Calculated properties

At the r²SCAN+rVV10 level, P4/nmm BaZrN2(001) on Fd-3m CoAl2O4(100) shows a shortest nearest-neighbour distance across the interface of 1.88 angstrom and an interfacial dipole of -3.60 eV.
According to r²SCAN+rVV10, Pm-3m YB6(110) on Cm InGa3N4(010) [wurtzite (11-20)] has a shortest nearest-neighbour distance across the interface of 1.48 angstrom and an interfacial dipole of 0.770 eV.
According to r²SCAN+rVV10, rhombohedral bismuth selenide (0001) covered by cubic titanium nitride (100) has a shortest nearest-neighbour distance across the interface of 2.88 angstrom and an interfacial dipole of -1.68 eV.
According to r²SCAN+rVV10, rhombohedral gallium oxide (01-12) covered by cubic MgAg(100) has a shortest nearest-neighbour distance across the interface of 1.91 angstrom and an interfacial dipole of -0.154 eV.
At the r²SCAN+rVV10 level, tetragonal copper aluminum disulfide (101) covered by trigonal titanium ditelluride (0001) shows a shortest nearest-neighbour distance across the interface of 2.61 angstrom and an interfacial dipole of -0.351 eV.
At the r²SCAN+rVV10 level, cubic silver hexafluoroantimonate (110) covered by hexagonal tungsten carbide (10-11) shows a shortest nearest-neighbour distance across the interface of 1.96 angstrom and an interfacial dipole of -2.03 eV.
At the r²SCAN+rVV10 level, orthorhombic zinc orthostannate (001) [spinel (100)] covered by tetragonal chromium dioxide (110) shows a shortest nearest-neighbour distance across the interface of 1.88 angstrom and an interfacial dipole of 0.679 eV.
According to r²SCAN+rVV10, P6/mmm VB2(10-11) on P63mc ZnS(10-10) [4H polytype] has a shortest nearest-neighbour distance across the interface of 1.92 angstrom and an interfacial dipole of -0.563 eV.
At the r²SCAN+rVV10 level, tetragonal barium titanate (110) covered by Heusler Co2FeSi(110) shows a shortest nearest-neighbour distance across the interface of 1.88 angstrom and an interfacial dipole of 1.22 eV.
At the r²SCAN+rVV10 level, half-Heusler LiAlGe(100) covered by tetragonal CuMnAs(001) shows a shortest nearest-neighbour distance across the interface of 2.36 angstrom and an interfacial dipole of 0.775 eV.
According to r²SCAN+rVV10, Fm-3m Pt(110) on Pmn21 Ag3PSe4(010) has a shortest nearest-neighbour distance across the interface of 2.35 angstrom and an interfacial dipole of 0.178 eV.
At the r²SCAN+rVV10 level, tetragonal barium calcium tungstate (110) covered by cubic titanium nitride (100) shows a shortest nearest-neighbour distance across the interface of 2.06 angstrom and an interfacial dipole of -0.289 eV.